First-principles data

| compound | system | method | remark | result |
|---|---|---|---|---|
| Ir(111) with 1.0 Br/nm² on the terrace | etch step *IrBr2 + *Br → IrBr3(g) (the Ir is an adatom, and takes Br from the terrace), A = 1.02 nm² per surface cell | RPBE//r2SCAN+rVV10 | not checked against measurements; the product is barely a minimum | reaction energy excluding product desorption -0.08 eV |
| elementary step cyclo[CCH2CH2CH(O)CHCH2CH2CH]* + O* -> cyclo[CCH(O)CH2CH2CCHCH2CH2]* + OH* on the Rh(211) surface | - | r2SCAN+rVV10//rev-vdW-DF2 | not checked against measurements; the slab's lower magnetic state isn't used | energy of reaction with all species adsorbed separately -0.69 eV |
| Si32C16O48H32 model of organosilicate glass (SiCOH) in which one bridge in four is CH2 | reaction Si-C + HCl → Si-Cl + H-C of one molecule with one Si-C bond, for one representative 1.85 Å Si–C bond, attacked Si coordinated by 2 O and 2 C, leaving C by 2 H and 2 Si, at 110°, 110° and 111° to the breaking bond | r2SCAN on r2SCAN+rVV10 geometries | the same calculation in r2SCAN+rVV10 missed its lab check on reaction energies; the glass is a bond-switching model | ΔEr with respect to the isolated gas molecule and the empty glass host (exothermic if < 0) 0.14 eV |
| cleavage of iodine from surface-bound Al(C2H5)2I, with Al(C2H5)2 and I both staying adsorbed, on Al3Ti(110) terminated by aluminum | - | optB88-vdW//rev-vdW-DF2 | this method puts whole depositions too far uphill | energy of reaction with all species adsorbed separately -0.12 eV |
| *SiCl2OCH(CH2N(CH3)2)(CH3) → *SiClOCH(CH2N(CH3)2)(CH3) + *Cl on δ-Ni2Si(100) (Ni-term., b < a < c) | - | r2SCAN+rVV10//rev-vdW-DF2 | not checked against measurements | energy of reaction with all species adsorbed separately -0.11 eV |
| Si(100)-(2×1), with one Cl on each dimer atom | etch step (*Ge)2(*SiCl)SiCl → the surface without it + SiCl2(g) (SiCl2 leaving, with its neighbour's Cl; Ge in place of two of the site's Si neighbours), 1.18 nm² cell | rev-vdW-DF2//r2SCAN+rVV10 | not checked against measurements; for the first to leave a perfect terrace | reaction energy excluding product desorption 3.87 eV |
| a-SiO2 slab with 4.1 surface OH per nm² | reaction O-[C3H9Si]* + HfCp2Me2 → O-Hf(C5H5)2Me* + [C3H9Si]Me (HfCp2Me2 = bis(cyclopentadienyl)dimethylhafnium) at a full inhibitor layer of (dimethylamino)trimethylsilane (bound by SiMe3(NMe2) + H* → SiC3H9* + C2H7N; 2.8 per nm²), less one molecule per cell,, slab cell with a surface area of 1.45 nm² | optB88-vdW//r2SCAN+rVV10 | not checked against measurements; one patch of a glass that a learned potential made; the separated products may be too high; the slab has a lower form | ΔE_rxn (separated reactants → separated products) -0.73 eV |
| reaction Ta(N(CH3)2)3* → Ta(N(CH3)2)2* + N(CH3)2* on N-terminated ε-TaN(10-11) | - | rev-vdW-DF2 | this method puts whole depositions too far uphill | energy of reaction with all species adsorbed separately -0.48 eV |
| NO* + * → N* + O* on Al-terminated RuAl(100), with * a surface site | - | rev-vdW-DF2 | not checked against measurements | energy of reaction with all species adsorbed separately -1.79 eV |
| (100)-(2×1) Si0.5Ge0.5 with one H on each dimer atom | etch step (*Ge)(*Si)SiH2 + H(g) → (*Si)SiH3 + *Ge• (H• breaking the Si-Ge back bond, from the Si side; once the site has reacted with 1 H2), initial bond lengths of one Si at the site: Si–H 1.49 and 1.49 Å, Si–Si 2.35 Å, Si–Ge 2.39 Å, 1.22 nm² surface cell | HSE06-D3(BJ)//r2SCAN+rVV10 with a ωB97M-V cluster correction | not checked against measurements; one random arrangement of the alloy | reaction energy referenced to the separated reactants -1.21 eV |
| surface reaction BH3_ads → BH2_ads + H_ads on Mo(110) with 8.0 × 10¹⁴ cm⁻² of preadsorbed O | lateral cell area: 1.12 nm² | rev-vdW-DF2 | not checked against measurements; the layer rearranges into a higher form than its reference, and a lower one may exist | energy of reaction with all species adsorbed separately -0.19 eV |
| bare Cu(111) surface | reaction HfCp(NMe2)3 → Hf(C5H5)(NMe2)2* + NMe2* (HfCp(NMe2)3 = (cyclopentadienyl)tris(dimethylamido)hafnium) at a full inhibitor layer of methanethiol (bound by MeSH → CH3S* + ½ H2; 6.1 per nm²), less one molecule per cell,, slab cell with a surface area of 1.48 nm² | optB88-vdW//r2SCAN+rVV10 | not checked against measurements; the inhibitors move aside, over an unknown barrier | reaction energy with the products still adsorbed, referenced to the separated reactants -0.01 eV |
| *AlCl2 → *AlCl + *Cl over W(110) | - | RPBE//rev-vdW-DF2 | this method puts whole depositions too far uphill; a pose with a barely broken bond is lower | energy of reaction with all species adsorbed separately -0.81 eV |
| 7 at.% F-doped silica glass (SiOF) modeled as Si36F8O68 | reaction Si-F + HF → Si-F + HF of one molecule with one Si-F bond, single representative bond, r = 1.58 Å, attacked Si: r(Si-F) = 1.58 Å, r(Si-O) = 1.60/1.60/1.61 Å, leaving F: bound to 1 Si | rev-vdW-DF2 on r2SCAN+rVV10 geometries | the same calculation in r2SCAN+rVV10 missed its lab check on reaction energies; the glass is a bond-switching model; an exchange, so it measures only a rearrangement of the glass | ΔEr (free gas + empty glass → reacted glass + free gaseous byproduct, < 0 if favorable) 0.00 eV |
| bare TiN(100) surface | reaction C5H13O2Si* + H2 → C5H14O2Si + H* at a full inhibitor layer of trimethoxy(propyl)silane (bound by Si(nPr)(OMe)3 → SiC5H13O2* + CH3O*; 1.7 per nm²), slab cell with a surface area of 1.78 nm² | r2SCAN+rVV10 | this method missed its lab check on layers' densities and losses | ΔE_rxn (separated reactants → separated products) 2.23 eV |
| OH-terminated wz-CoO(0001), 5.7 bridge-bonded OH per nm², a model for cobalt's native oxide | reaction Hacac → acac* + H* (by O-H scission; Hacac = acetylacetone (enol)), slab cell with a surface area of 1.40 nm² | r2SCAN+rVV10 | not checked against measurements | reaction energy with the products still adsorbed, referenced to the separated reactants -1.81 eV |
| cleavage of hydrogen from surface-bound CH2CH, with CH2C and H both staying adsorbed, on TaSi2(10-12) terminated by silicon | - | optB88-vdW//rev-vdW-DF2 | not checked against measurements | energy of reaction with all species adsorbed separately -0.13 eV |
| Al(CH3)Cl2* → AlCl2* + CH3* on Al/Rh-terminated RhAl(110) | - | RPBE//rev-vdW-DF2 | this method puts whole depositions too far uphill | energy of reaction with all species adsorbed separately 0.04 eV |
| Ru(0001), with a quarter layer of O in hcp hollows (2×2) | reaction MoOCl4 → MoCl4* + O*, 1.01 nm² cell | optB88-vdW//r2SCAN+rVV10 | not checked against measurements | reaction energy with the products still adsorbed, referenced to the separated reactants -2.62 eV |
| a-Al2O3 slab with 7.2 surface OH per nm² | reaction Ru(cymene)(chd) → Ru(cymene)* + chd (Ru(cymene)(chd) = (1,3-cyclohexadiene)(p-cymene)ruthenium), slab cell with a surface area of 1.11 nm² | optB88-vdW//r2SCAN+rVV10 | not checked against measurements; one patch of a glass that a learned potential made; other bonds change too; the slab has a lower form | ΔE_rxn (separated reactants → separated products) 2.22 eV |
| reaction SiClI2* → SiI2* + Cl* on Si-terminated ZrSi2(021) (axes c < a < b) | - | optB88-vdW//rev-vdW-DF2 | not checked against measurements | energy of reaction with all species adsorbed separately -0.67 eV |
| the reaction CH3CH(CH2)NC* → CH3C(CH2)NC* + H* on Ni(111) | - | optB88-vdW//rev-vdW-DF2 | not checked against measurements | energy of reaction with all species adsorbed separately -0.18 eV |
| decomposition of Al(CH3)3* to Al(CH3)2* + CH3* on the (111) face of Al3Sc terminated by both aluminum and scandium and carrying 16.4 Al adatoms per square nanometer | lateral cell area: 1.16 nm² | rev-vdW-DF2 | this method puts whole depositions too far uphill; the surface itself rearranges; an adsorbed state may be short-lived; the layer rearranges into a lower form than its reference | energy of reaction with all species adsorbed separately -0.25 eV |
| cleavage of hydrogen from surface-bound CH3CH2CH2CH3, with CH3CH2CH2CH2 and H both staying adsorbed, on CoSi2(111) terminated by silicon | - | r2SCAN+rVV10//rev-vdW-DF2 | not checked against measurements | energy of reaction with all species adsorbed separately -0.28 eV |
| tetragonal SrTiO3(001) (clean, SrO-terminated) | etch step COF2(g) → COF (on 1 O and 2 Sr) + F (on 3 Sr and 1 Ti) (COF2 breaking its C-F bond), A = 1.21 nm² per surface cell | rev-vdW-DF2//r2SCAN+rVV10 | not checked against measurements | reaction energy referenced to the separated reactants -3.79 eV |
| vitreous GeSe2 | reaction Se-Se + HF → Se-F + H-Se of one molecule with one Se-Se bond, at one 2.36 Å bond picked as typical, with the attacked Se bonded to 1 Se and 1 Ge, and the leaving Se to 1 Ge and 1 Se at an angle of 98° to the bond | r2SCAN on r2SCAN+rVV10 geometries | the same calculation in r2SCAN+rVV10 missed its lab check on reaction energies; a learned potential made the glass; the attacked bond doesn't fully break | ΔEr with respect to the isolated gas molecule and the empty glass host (exothermic if < 0) 1.23 eV |
| reaction Al(EtCp)(CH3)* → Al(CH3)* + (EtCp)* on Al/Ni-terminated NiAl(110) | - | rev-vdW-DF2 | this method puts whole depositions too far uphill | energy of reaction with all species adsorbed separately -0.05 eV |
| dissociation of adsorbed SiF2CH3 into adsorbed CH3 and SiF2 on the Si-terminated NbSi2(10-12) surface | - | rev-vdW-DF2 | not checked against measurements | energy of reaction with all species adsorbed separately -0.03 eV |
| reaction star-C4* → CCC* + C* on Al-terminated θ-CuAl2(001) | star-C4: three bare carbon atoms around a fourth | rev-vdW-DF2 | not checked against measurements; the surface itself rearranges | energy of reaction with all species adsorbed separately -0.96 eV |
| cleavage of hydrogen from surface-bound MoO(OH)Br2, with MoO2Br2 and H both staying adsorbed, on Mo3Si(110) terminated by silicon | - | rev-vdW-DF2 | this method puts whole depositions too far uphill | energy of reaction with all species adsorbed separately -0.06 eV |
| H-covered Si(001)-2×1 with unrebonded SB steps | reaction Cl(g) + H* → HCl(g) (abstraction by a radical) at a surface Si atom at a step's edge, lateral cell area of 4.73 nm² | rev-vdW-DF2//r2SCAN+rVV10 | not checked against measurements; other bonds change too | ΔE_rxn from the separated reactants to the separated products -1.15 eV; energy of the adsorbed products relative to the separated reactants, before desorption -1.39 eV; desorption energy E_des (gaseous product) 0.25 eV |
| reaction Ti(N(CH3)2)4* → Ti(CH3NCH2)(N(CH3)2)3* + H* on Si-terminated C54-TiSi2(111) | - | r2SCAN+rVV10//rev-vdW-DF2 | this method puts whole depositions too far uphill | energy of reaction with all species adsorbed separately 0.34 eV |